First-principles data

| crystal | space group | system | method | remark | result |
|---|---|---|---|---|---|
| β-Si3N4(10-10) functionalized with NH2 at 4.5/nm² and NH at 4.5/nm² | - | band of the antisymmetric C-H stretch of CH3 bonded to N (the 2nd highest in wavenumber of 3 such; 4 modes per cell) at the reacting site after the step N-H* + Hf(NMe2)4 → N-Hf(NMe2)3* + HNMe2, 1.3 nm² cell | rev-vdW-DF2 | such values missed their lab check in r2SCAN+rVV10; the product may have lower forms | intensity-weighted mean harmonic frequency 2862 cm-1 |
| hydroxylated α-cristobalite SiO2(101) (single silanols, 4.9 OH/nm²) | - | band of the umbrella of CH3 bonded to Si (3 modes per cell) at the reacting site before the step O-SiMe3* + ZnEt2 → O-ZnEt* + SiMe3Et (earlier: SiMe3(NMe2) binds at O-H and loses NMe2 as HNMe2), 1.6 nm² cell | r²SCAN+rVV10 | such values missed their lab check in r2SCAN+rVV10 | intensity-weighted mean harmonic frequency 1272 cm-1; harmonic wavenumber with deuterium substituted for hydrogen 1013 cm-1 |
| hydroxylated m-HfO2(001) surface at a bridging OH coverage of 7.6 nm⁻² | - | band of the bend of OH bonded to two Hf (mixed with the antisymmetric Hf-O stretch of OH bonded to two Hf; the 5th highest in wavenumber of 5 such; one mode per cell) at the reacting site before the step O-H* + HfCl4 → O-HfCl3* + HCl, 1.1 nm² cell | r²SCAN+rVV10 | such values missed their lab check in r2SCAN+rVV10; less sure, as it couples to atoms that were held | ν̃_harm 437 cm-1 |
| 2H-tungsten disulphide | - | C_S–C_S center, 2H polytype, at the measured lattice, charge -1, D3h symmetry, local vibrational mode: the 2nd highest of 5, shared by the defect's C and C, 2-fold degenerate | DFT-HSE06 | - | ν_harm 700 cm-1 |
| wurtzite gallium(III) nitride | No. 186 | Mg_Ga–Mn_Ga center, charge -1, Cs symmetry, local vibrational mode: the 3rd highest of 4, in a phonon gap | DFT-r2SCAN | its lab check passed, but had no case like this | ν_harm 363 cm-1; ω_harm (²⁶Mg substituted for ²⁴Mg at the defect Mg) 358 cm-1 |
| a-InGaZnO4 terminated by OH at an areal density of 6.9 nm⁻² | - | band of the bend of OH bonded to Ga and In (the 2nd highest in wavenumber of 4 such; one mode per cell) at the reacting site after the step O-H* + O-WF5* → (O)2WF4* + HF (earlier: WF6 binds at O-H and loses F as HF), 1.2 nm² cell | r²SCAN+rVV10 | such values missed their lab check in r2SCAN+rVV10; one small patch, and a learned potential made the glass; the product may have lower forms | ν̃_harm 1063 cm-1; harmonic wavenumber with deuterium substituted for hydrogen 790 cm-1 |
| clean Mo(110) | - | band of the rock of CH2 bonded to C and two Mo (mixed with the twist of CH2 bonded to C and two Mo; one mode per cell) at the reacting site after the step Et* → CH2=CH2* + H* (earlier: Et is adsorbed alone), 1.1 nm² cell | DFT-PBEsol | such values missed their lab check in r2SCAN+rVV10; the product may have lower forms | ν̃_harm 585 cm-1 |
| clean Ir(111) | - | band of the umbrella of CH3 bonded to Si (3 modes per cell) at the reacting site before the step Cl* + SiMe3* → SiMe3Cl (earlier: SiMe3Cl dissociates at its bond to Cl), 1.0 nm² cell | DFT-PBEsol | such values missed their lab check in r2SCAN+rVV10 | intensity-weighted mean harmonic frequency 1196 cm-1 |
| (111) face of silicon with one OH grafted onto each outermost silicon atom | - | band of the symmetric C-H stretch of CH3 bonded to Si (3 modes per cell) at the reacting site after the step O-H* + SiMe3(NMe2) → O-SiMe3* + HNMe2, 1.2 nm² cell | rev-vdW-DF2 | an idealized termination; the product may have lower forms | intensity-weighted mean harmonic frequency 2927 cm-1 |
| rock salt magnesia | - | N_O–Ti_Mg center, charge +1, C4v symmetry, local vibrational mode: the only one, mainly a stretch of Ti-N | HSE06 at r²SCAN's lattice | its lab check passed, but had no case like this | ν_harm 848 cm-1 |
| clean Ru(0001) | - | band of the skeletal bend at CH bonded to two C and Co (mixed with the antisymmetric Co-C stretch of CH bonded to two C and Co; 2 modes per cell) at the reacting site after the step CoCp(CO)2 → Co(C5H5)(CO)* + CO*, 1.0 nm² cell | rev-vdW-DF2 | such values missed their lab check in r2SCAN+rVV10; the product may have lower forms | intensity-weighted mean harmonic frequency 572 cm-1 |
| 4H-carborundum | No. 186 | Mg_Si–S_C center, 4H polytype, charge 0, C3v symmetry, local vibrational mode: the highest of 3, mostly of atoms other than the defect's Mg, 2-fold degenerate | PBEsol at r²SCAN's lattice | may lie within the host's longitudinal optical band | ν_harm 964 cm-1 |
| bare Al(111) | - | band of the Al-F stretch of F bonded to Al and Mo (the lower in wavenumber of 2 such; 3 modes per cell) at the reacting site after the step MoF6 → MoF5* + F*, 1.1 nm² cell | rev-vdW-DF2 | such values missed their lab check in r2SCAN+rVV10; the product may have lower forms | intensity-weighted mean harmonic frequency 503 cm-1 |